α-cristobalite SiO2(101) with 4.9 Q³ silanols/nm², C atom (in C6H16HfN2; bonded to 2 H, N and C; one of 2 alike) of the adsorbed product of the step O-Hf(NEtMe)3* + H → O-Hf(NEtMe)2* + HNEtMe (earlier: Hf(NEtMe)4 binds at O-H and loses NEtMe as HNEtMe), at a coverage of 0.61/nm² | PBEsol ΔSCF on r2SCAN+rVV10 geometries (remark: not checked against measurements; the product may have lower forms) | C 1s chemical shift referenced to the carbon atom bonded to 2 H, N and C in the free tetrakis(ethylmethylamido)hafnium molecule 0.04 eV